Simulation summary

freestanding ZrO2 membrane with (111) faces and 8 cation layers, derived from the polar oIII polymorph (Pca2_1), polar direction c, at the film's own equilibrium in-plane lattice, areas of the bulk-truncated cell, no surface passivation by r²SCAN+rVV10 (remark: not checked against measurements) → average Bader charge per cation in cation layer 1 from the P+ surface 2.64 e, average Bader charge per cation in cation layer 2 from the P+ surface 2.68 e, average Bader charge per cation in cation layer 3 from the P+ surface 2.68 e, average Bader charge per cation in cation layer 4 from the P+ surface 2.68 e, average Bader charge per cation in cation layer 5 from the P+ surface 2.68 e, average Bader charge per cation in cation layer 6 from the P+ surface 2.68 e
freestanding (101)-oriented tetragonal Hf0.5Zr0.5O2 (P42/nmc) thin film with a thickness of 6 cation layers, Miller indices referred to a 3.6 × 3.6 × 5.2 Å cell, alternating Hf and Zr planes, 1×2 supercell, clean surfaces by r²SCAN+rVV10 (remark: not checked against measurements) → average cation Bader charge in cation layer 1 (counted from the surface with the higher vacuum level) 2.66 e, average cation Bader charge in cation layer 2 (counted from the surface with the higher vacuum level) 2.68 e, average cation Bader charge in cation layer 3 (counted from the surface with the higher vacuum level) 2.68 e, average cation Bader charge in cation layer 4 (counted from the surface with the higher vacuum level) 2.68 e, average cation Bader charge in cation layer 5 (counted from the surface with the higher vacuum level) 2.68 e, average cation Bader charge in cation layer 6 (counted from the surface with the higher vacuum level) 2.65 e
freestanding HfO2 membrane with (011) faces and 8 cation layers, derived from the polar oIII polymorph (Pca2_1), polar axis: c, biaxial strain: -1.5%, adsorbates: none, face labels: by as-cut polarization by r²SCAN+rVV10 (remark: not checked against measurements; the film left that phase as it relaxed, and what it became depends on the search) → average Bader charge per cation in cation layer 1 from the P+ surface 2.60 e, average Bader charge per cation in cation layer 2 from the P+ surface 2.63 e, average Bader charge per cation in cation layer 3 from the P+ surface 2.64 e, average Bader charge per cation in cation layer 4 from the P+ surface 2.64 e, average Bader charge per cation in cation layer 5 from the P+ surface 2.64 e, average Bader charge per cation in cation layer 6 from the P+ surface 2.64 e
a free-standing (001) film of 8 cation layers cut from anatase (I41/amd) TiO2, bare by r²SCAN+rVV10 (remark: not checked against measurements) → ⟨q_Bader⟩ of cations in cation layer 1 (surface layer = 1, average of both faces) 2.28 e, ⟨q_Bader⟩ of cations in cation layer 2 (surface layer = 1, average of both faces) 2.36 e, ⟨q_Bader⟩ of cations in cation layer 3 (surface layer = 1, average of both faces) 2.36 e, ⟨q_Bader⟩ of cations in cation layer 4 (surface layer = 1, average of both faces) 2.36 e